First-principles data

[PET-OMat-S (machine-learned potential)] Sc3CoIn2 (P4/mmm): mean atomic volume = 20.1 A^3/atom
[r2SCAN+D3(BJ)] Zn3NF3 (Pm-3m): direction-averaged hole mass m_h (harmonic mean) = 0.740 mₑ